Calculated properties

When Al3NbTi2 (11-20) (space group P-3m1, trigonal) (6.8 Å thick film) is calculated with DFT (LDA), the density of states within about 0.2 eV of the Fermi level is 1.000 states/eV per atom. We ran rev-vdW-DF2 on 3R-Lu2CCl2 (remark: doubtful) and found that its hole mass (harmonic mean over directions) is 0.921 m_e. When Co2RbSe2 (101) (space group I4/mmm, tetragonal) (7.4 Å thick film) is calculated with DFT (PBEsol), the work function is 3.44 eV. We ran DFT (PBEsol) on Ga2Nb4BC (space group P-31m, trigonal) and found that its volume is 14.5 Å³ per atom. When Cu2Y2O2SeS (space group Imma, orthorhombic) is calculated with hybrid DFT (HSE06), the mean distance from S to its 4 nearest neighbours is 2.419 Å. We ran DFT (r2SCAN) on PbSnGe10S2Se10 (space group Cm, monoclinic) and found that its density is 5.439 g/cm³, its mean distance to the nearest neighbour is 2.617 Å, its lattice constant a is 13.69 Å, its lattice constant b is 7.884 Å, its lattice constant c is 12.76 Å and its β of the conventional cell is 122.3 °. When the (100) surface of SrRh2As2 (space group I4/mmm) (8.1 Å film) is calculated with hybrid DFT (HSE06), the density of states within about 0.2 eV of the Fermi level is 0.212 states/eV per atom. We ran DFT (r2SCAN) on Cu4Hf3Si2 (10-10) (space group P-62m, hexagonal) (5.4 Å thick film) and found that its work function is 3.55 eV. When the neutral selenium self-interstitial (Se_i) in Sn2TaS4Se2 (space group C2/m, monoclinic) (pure-element reservoirs, 27-atom supercell) is calculated with DFT (LDA) (remark: doubtful: it includes the strain energy of another functional's geometry), the formation energy is 0.83 eV. When ZnSnS2 (space group Cm, monoclinic) is calculated with MS-PBEl, the calculated band gap is 1.74 eV. We ran PET-OMat-S (machine-learned potential) on lithium incorporated on the aluminum sublattice (Li_Al) (site 1 of 2) in D022 titanium trialuminide (1 out of 27) and found that its substitution energy is 0.85 eV. We ran DFT (PBEsol) on silicon incorporated on the aluminum sublattice (Si_Al) in AlW2V3 (space group P4/mmm, tetragonal) (1 out of 4) (remark: doubtful: the average over energy may be far from the value at the Fermi level itself, and can even change the other way) and found that its density of states within about 0.4 eV of the Fermi level is 0.829 states/eV per atom. When Ir2TaTi (space group P4/mmm, tetragonal) is calculated with r2SCAN-L, the density of states within about 0.2 eV of the Fermi level is 0.525 states/eV per atom and the mean Fermi velocity is 4.206 10⁵ m/s. When AlAu2 (100) (space group Pnma, orthorhombic) (13.6 Å thick film) is calculated with DFT (PBEsol) (remark: doubtful), the density of states within about 0.2 eV of the Fermi level is 0.275 states/eV per atom. When Pt2Nb2S7Br (space group Cm, monoclinic) (two solute atoms near each other) is calculated with TPSS (remark: doubtful: the average over energy may be far from the value at the Fermi level itself, and can even change the other way), the density of states within about 0.4 eV of the Fermi level is 0.386 states/eV per atom. When Ni2Cu2AuZr (space group Imm2, orthorhombic) is calculated with DFT (PBEsol), the energy of mixing from ZrAuCu4 and ZrAuNi4 in the F-43m structure is 5.487 meV/atom. We ran DFT (PBEsol) on arsenic incorporated on the aluminum sublattice (As_Al) in Rh2O3(II)-type aluminium oxide (1 out of 16) and found that its substitution energy is 6.25 eV. When neutral hydrogen in an interstitial position (H_i) in ordered GaSe0.75S0.25 (space group Pmn21, orthorhombic) (pure-element reservoirs, 32-atom supercell) is calculated with r2SCAN+rVV10, the formation energy is 1.72 eV. When the neutral sulfur self-interstitial (S_i) in VZr2Hf2S10 (space group C2/m, monoclinic) (simulation box of 30 atoms) is calculated with rVV10, the density of states within about 0.4 eV of the Fermi level is 0.208 states/eV per atom, the spin polarisation near the Fermi level is 71.95 %, the net spin moment of the cell is 2 μB and the largest spin moment on one atom is 1.255 μB. When S substituting for O (site 4 of 8) in SrCa3Hf4O12 (space group Pm) (1 in 24) is calculated with DSH, the calculated widest gap near the Fermi level is 6.510 eV and the calculated gap between filled and empty levels is 6.510 eV. We ran PET-OMat-S (machine-learned potential) on the (010) surface of BaSn2Te3 (space group C2/c) (9.9 Å film) and found that its surface energy is 0.18 J/m². When La5Ge2Te (space group Fmmm, orthorhombic) is calculated with r2SCAN+SOC, the density of states within about 0.4 eV of the Fermi level is 1.071 states/eV per atom. We ran PET-OMat-S (machine-learned potential) on niobium incorporated on the titanium sublattice (Nb_Ti) (next to 2 As and 10 Ti) in Ti3As (space group I-4, tetragonal) (1 out of 24) and found that its substitution energy is 0.08 eV. We ran DFT (r2SCAN) on Cu2CoSc3 (space group P4/mmm, tetragonal) and found that its density of states within about 0.2 eV of the Fermi level is 0.617 states/eV per atom, its spin polarisation near the Fermi level is 11.52 % and its largest spin moment on one atom is 1.264 μB.